Within PET-OMat-S (machine-learned potential), As2Cu2Y (P-3m1) is found to have a single-crystal elastic constant C44 of 23.46 GPa, a Poisson's ratio (Voigt–Reuss–Hill average) of 0.341, a longitudinal sound speed in the polycrystalline material of 4.503 km/s, a transverse sound velocity vt of the polycrystalline aggregate of 2.213 km/s and a θD^el of 278.2 K.
Within EAM (force field), Co3CuPt3 (R3m) is found to have a single-crystal elastic constant C44 of 55.84 GPa and a Poisson's ratio (Voigt–Reuss–Hill average) of 0.359.
Within SevenNet-l3i5 (machine-learned potential), AuCu4Zn4 (I4/mmm) is found to have a single-crystal elastic constant C44 of 14.55 GPa, a Poisson's ratio (Voigt–Reuss–Hill average) of 0.433, a longitudinal sound speed in the polycrystalline material of 3.835 km/s, a transverse sound velocity vt of the polycrystalline aggregate of 1.319 km/s and a θD^el of 186.9 K.
Within PET-OMAD-S (machine-learned potential), Mo2Nb3W2 (R-3m) is found to have a single-crystal elastic constant C44 of 83.47 GPa, a Poisson's ratio (Voigt–Reuss–Hill average) of 0.351, a longitudinal sound speed in the polycrystalline material of 5.101 km/s, a transverse sound velocity vt of the polycrystalline aggregate of 2.442 km/s and a θD^el of 322.7 K.
Within PET-OMAD-S (machine-learned potential), Mg3La2Zn3 (R3m) is found to have a single-crystal elastic constant C44 of 15.89 GPa, a Poisson's ratio (Voigt–Reuss–Hill average) of 0.342, a longitudinal sound speed in the polycrystalline material of 3.673 km/s, a transverse sound velocity vt of the polycrystalline aggregate of 1.802 km/s and a θD^el of 213.4 K.
Hf3P4Ti (P3m1) was studied in SevenNet-0 (machine-learned potential), where its single-crystal elastic constant C44 equals 92.39 GPa, its Poisson's ratio (Voigt–Reuss–Hill average) equals 0.303, its longitudinal sound speed in the polycrystalline material equals 4.884 km/s, its transverse sound velocity vt of the polycrystalline aggregate equals 2.595 km/s and its θD^el equals 332.6 K.
Within PET-OMat-S (machine-learned potential), Ga3Rh2RuSc3 (P-62m) is found to have a single-crystal elastic constant C44 of 45.51 GPa, a Poisson's ratio (Voigt–Reuss–Hill average) of 0.361, a longitudinal sound speed in the polycrystalline material of 4.812 km/s, a transverse sound velocity vt of the polycrystalline aggregate of 2.247 km/s and a θD^el of 294.1 K.
Within MACE-MPA-0 (machine-learned potential), Zr2Ta3Fe (R-3m) is found to have a single-crystal elastic constant C44 of 54.47 GPa, a highest phonon frequency at q = 0 for the cell used in the calculation of 148.9 cm⁻¹, a Poisson's ratio (Voigt–Reuss–Hill average) of 0.326, a longitudinal sound speed in the polycrystalline material of 4.313 km/s, a transverse sound velocity vt of the polycrystalline aggregate of 2.191 km/s and a θD^el of 276.2 K.